First-principles data

- HCl on Ni/Si-terminated NiSi(111) with 6.9 preadsorbed Cl atoms/nm², 1.16 nm² surface supercell: rev-vdW-DF2 Cl-H bond length of the adsorbed species 1.30 angstrom
- HCl on Cl-precovered Mo(110) (8.0 Cl/nm²), 1.12 nm² surface supercell: rev-vdW-DF2 Cl-H bond length of the adsorbed species 1.30 angstrom
- HCl adsorbed on Si-terminated Mo3Si(110): rev-vdW-DF2 Cl-H bond length of the adsorbed species 1.32 angstrom
- adsorbed HCl on Al/Ni-terminated NiAl(110): rev-vdW-DF2 Cl-H bond length of the adsorbed species 1.32 angstrom
- HCl adsorbed on Rh(111) precovered with 6.0 I per nm², 1.01 nm² cell: rev-vdW-DF2 Cl-H bond length of the adsorbed species 1.34 angstrom